First-principles data

Calculations on K_Mo in 2H-molybdenum(IV) selenide in P6₃/mmc with r2SCAN+rVV10 with HSE06 band edges (remark: such peaks were too low in GaN) yield an emission peak energy for radiative hole capture in charge state -2 of 0.82 eV.
Calculations on a titanium adatom on platinum (111) (non-reacted adsorption configuration) with RPBE (remark: the same calculation in r2SCAN+rVV10 missed its lab check) yield an adatom adsorption energy vs. free atom, sign chosen so that positive means bound of 6.32 eV.
Calculations on a C atom (bonded to 2 O and C) of intact adsorbed acetic acid on bare zinc-blende ZnS(110) (coverage 0.82 per nm²) with HSE06 ΔSCF on r2SCAN+rVV10 geometries (remark: not checked against measurements; less sure, as electrons probably drifted into a level that the hole pulls down) yield a C 1s core-level shift (CLS) from the line of C with bonds to 2 O and to C in gas-phase AcOH of -0.65 eV.
With r2SCAN on HSE06 geometries, we obtain for the (Si_Hf–Nb_Hf) defect complex in monoclinic hafnium(IV) oxide (charge -2, spin 1/2, about C1 symmetry, nucleus: O with 1 Si at 1.68 Å and 2 Hf at 2.11 to 2.19 Å, 4.43 Å from the atom with the most spin) (remark: may be spin-contaminated) a ¹⁷O quadrupolar coupling constant C_Q of -3.13 MHz and a Voronoi spin population of the atom of -0.050 electrons.